DFT results

- SrLaNi2N2 (No. 115): DFT-PBEsol lowest Γ-point phonon frequency excluding acoustic modes (imaginary reported as negative) 101.7 1/cm